DFT results

Calculations on hexagonal Ta<sub>5</sub>NbN<sub>6</sub> (P-62m) with r²SCAN yield a volumetric mass density of 14.11 g/cm3, a mean nearest-neighbour distance of 2.201 angstrom, a lattice parameter a of 5.113 angstrom, a cell parameter along the c axis of 5.621 angstrom, an average nearest-neighbor distance around Nb (CN = 6) of 2.226 angstrom and an average nearest-neighbor distance around Ta (CN = 6) of 2.206 angstrom.
Calculations on tetragonal LuZr<sub>3</sub> (P4/mmm) with r²SCAN yield a volumetric mass density of 7.544 g/cm3, a mean nearest-neighbour distance of 3.188 angstrom, a lattice parameter a of 3.188 angstrom, a cell parameter along the c axis of 9.718 angstrom and a ⟨d<sub>NN</sub>⟩ (Lu site, 12-fold coordination) of 3.359 angstrom.
Calculations on NbCoSi (F-43m) with r²SCAN yield a volumetric mass density of 6.809 g/cm3, a mean nearest-neighbour distance of 2.424 angstrom, a lattice parameter a of 5.599 angstrom and a ⟨d<sub>NN</sub>⟩ (Nb site, 4-fold coordination) of 2.424 angstrom.
Calculations on tetragonal CuAgB<sub>2</sub>S<sub>4</sub> (I-4) with r²SCAN yield a volumetric mass density of 4.409 g/cm3, a mean nearest-neighbour distance of 2.059 angstrom, a lattice parameter a of 5.225 angstrom, a cell parameter along the c axis of 8.864 angstrom, an average nearest-neighbor distance around Cu (CN = 4) of 2.343 angstrom and an average nearest-neighbor distance around Ag (CN = 4) of 2.458 angstrom.
With r²SCAN, we obtain for Ti2MoSn (Cmcm) a volumetric mass density of 7.520 g/cm3, a mean nearest-neighbour distance of 2.721 angstrom, a lattice parameter a of 6.264 angstrom, a b of 9.514 angstrom, a cell parameter along the c axis of 4.600 angstrom and a ⟨d<sub>NN</sub>⟩ (Mo site, 14-fold coordination) of 2.977 angstrom.
Calculations on trigonal HfTiNS (P-3m1) with r²SCAN yield a volumetric mass density of 8.489 g/cm3, a mean nearest-neighbour distance of 2.286 angstrom, a lattice parameter a of 3.282 angstrom, a cell parameter along the c axis of 11.43 angstrom and a ⟨d<sub>NN</sub>⟩ (N site, 6-fold coordination) of 2.190 angstrom.
With r2SCAN+D3(BJ), we obtain for orthorhombic InGaTe<sub>3</sub> (Cmc2<sub>1</sub>) a volumetric mass density of 5.848 g/cm3, a mean nearest-neighbour distance of 2.674 angstrom, a lattice parameter a of 4.230 angstrom, a b of 21.88 angstrom, a cell parameter along the c axis of 6.963 angstrom and an average Te nearest-neighbor distance of 2.631 angstrom.
Calculations on hexagonal YCu<sub>2</sub>Ga<sub>3</sub> (P6/mmm) with r²SCAN yield a volumetric mass density of 7.290 g/cm3, a mean nearest-neighbour distance of 2.613 angstrom, a lattice parameter a of 5.260 angstrom, a cell parameter along the c axis of 4.041 angstrom and a ⟨d<sub>NN</sub>⟩ (Cu site, 6-fold coordination) of 2.528 angstrom.